DFT results

When tetragonal InGaSb<sub>2</sub>(112) [zincblende (110)] covered by zinc-blende aluminum antimonide (110) is calculated with r2SCAN+rVV10, the W<sub>sep</sub> is 1.35 J/m², the shortest distance across the interface is 2.66 Å and the interface dipole is 0.0719 eV.
When Sc3MgO (Pm-3m) is calculated with r2SCAN meta-GGA, the energy released on reaction with solid magnesium is 0.02 eV per Mg atom and the first-stage gravimetric Mg uptake capacity is 83.2 %.
When monoclinic hexaindium heptasulfide (001) covered by orthorhombic tin monosulfide (100) is calculated with r2SCAN+rVV10, the W<sub>sep</sub> is 0.254 J/m², the shortest distance across the interface is 3.27 Å and the interface dipole is -0.0518 eV.
We ran r2SCAN meta-GGA on LaYScAlO6 (P-1) and found that its magnetic moment per atom is 0.00 μB per atom.
When Cr1 Ta1 V1 (Cmcm, #63) is calculated with DFT (PBEsol), the volumetric mass density is 11.19 g/cm^3, the signed distance to the hull of all other phases (positive above) is 30 meV/atom and the DOS at E<sub>F</sub> is 0.64 per eV per atom.
We ran r2SCAN+rVV10 on stannite Cu<sub>2</sub>CdGeTe<sub>4</sub>(001) covered by fcc silver(100) (remark: this method failed a lab check: work of separation) and found that its W<sub>sep</sub> is 1.02 J/m².
We ran r2SCAN+rVV10 with HSE06 band edges on a cubic sodium bromide (110)/tetragonal cadmium silicon arsenide (101) stack and found that its valence band offset (film relative to the substrate) is -2.21 eV and its conduction band offset (film relative to the substrate) is 1.67 eV.
We ran r2SCAN+rVV10 with HSE06 band edges on a cubic strontium titanate (100)/tetragonal strontium orthotitanate (001) stack, coincidence cell 2 and found that its valence band offset (film relative to the substrate) is 0.238 eV and its conduction band offset (film relative to the substrate) is 0.0386 eV.
When hexagonal perovskite Ba<sub>5</sub>Ta<sub>4</sub>O<sub>15</sub>(0001) covered by trigonal magnesium bromide (0001) is calculated with r2SCAN+rVV10, the W<sub>sep</sub> is 0.248 J/m², the shortest distance across the interface is 3.44 Å and the interface dipole is 0.180 eV.
We ran r2SCAN+rVV10 with HSE06 band edges on a cubic gallium phosphide (111)B/trigonal AgScSe<sub>2</sub>(10-10) stack and found that its valence band offset (film relative to the substrate) is -0.736 eV and its conduction band offset (film relative to the substrate) is 0.126 eV.
When Cmcm ScSi(010) on I4/mmm NbGa3(101), fit 3 is calculated with r2SCAN+rVV10, the W<sub>sep</sub> is 2.15 J/m², the shortest distance across the interface is 2.45 Å and the ΔΦ (film relative to the substrate) is -1.84 eV.
We ran r2SCAN+rVV10 on tetragonal potassium tetrachloropalladate(II) (111) covered by cubic sodium chloride (100) and found that its W<sub>sep</sub> is 0.183 J/m², its shortest distance across the interface is 2.62 Å and its interface dipole is -0.274 eV.
We ran r2SCAN+rVV10 with HSE06 band edges on a rhombohedral barium hexafluorotitanate (01-12)/rhombohedral strontium nitride iodide (10-14) stack and found that its valence band offset (film relative to the substrate) is -5.67 eV and its conduction band offset (film relative to the substrate) is -1.83 eV.
We ran r2SCAN meta-GGA on Ti2GaN (R-3m) and found that its atomic volume is 12.9 Å³/atom.
When a-Al<sub>2</sub>O<sub>3</sub> covered by BaPt is calculated with r2SCAN with HSE06 band edges (remark: a learned potential made the glass; doubtful), the Schottky barrier Φ<sub>p</sub> is 5.02 eV.
When a cubic strontium titanate (100)/PbFCl-type NdSF(001) stack is calculated with r2SCAN+rVV10 with HSE06 band edges (remark: 4f levels left out), the valence band offset (film relative to the substrate) is 0.231 eV and the conduction band offset (film relative to the substrate) is 1.51 eV.
When the In<sub>0.375</sub>Al<sub>0.625</sub>P<sub>0.9375</sub>Sb<sub>0.0625</sub>–ZnS<sub>1−x</sub>Te<sub>x</sub> (x = 0.5625) heterointerface on a (110) GaAs substrate is calculated with HSE06 + spin-orbit coupling (remark: this method failed a lab check: barrier for electrons), the conduction band offset (second layer relative to the first layer) is 0.296 eV.
We ran r2SCAN+rVV10 on cubic potassium tantalate (100) covered by fcc copper(100) and found that its shortest distance across the interface is 2.01 Å and its interface dipole is 2.47 eV.
We ran r2SCAN+rVV10 with HSE06 band edges on a rhombohedral bismuth telluride (0001)/α-Zn<sub>2</sub>SiO<sub>4</sub>(21-31) stack and found that its valence band offset (film relative to the substrate) is 1.98 eV and its conduction band offset (film relative to the substrate) is -2.61 eV.
When a fluorite thorium dioxide (110)/monoclinic lanthanum tantalate (100) stack is calculated with r2SCAN+rVV10 with HSE06 band edges, the valence band offset (film relative to the substrate) is 0.358 eV and the conduction band offset (film relative to the substrate) is 1.39 eV.
When Fm-3m Pt(100) on F-43m ZrCoBi(100) is calculated with r2SCAN+rVV10 (remark: this method failed a lab check: work of separation), the W<sub>sep</sub> is 4.12 J/m².
When cubic sodium chloride (100) covered by cubic iron(110), coincidence cell 2 is calculated with r2SCAN+rVV10, the shortest distance across the interface is 2.83 Å and the interface dipole is 1.88 eV.
When cubic HoTl(100) on top of rock-salt potassium fluoride (100) is calculated with r2SCAN+rVV10 with HSE06 band edges (remark: this method failed a lab check: a barrier's change between two metals on one substrate; 4f levels left out), the Schottky barrier Φ<sub>n</sub> is 0.299 eV and the Schottky barrier Φ<sub>p</sub> is 8.10 eV.
We ran HSE06 + spin-orbit coupling on the indium phosphide–AlAs<sub>1−x</sub>Sb<sub>x</sub> (x = 0.5) heterointerface on a (001) InP substrate and found that its conduction band offset (second layer relative to the first layer) is 0.622 eV, its valence band offset (first layer relative to the second layer) is -0.440 eV, its calculated E<sub>g</sub>(first layer) is 1.38 eV and its calculated E<sub>g</sub>(second layer) is 1.57 eV.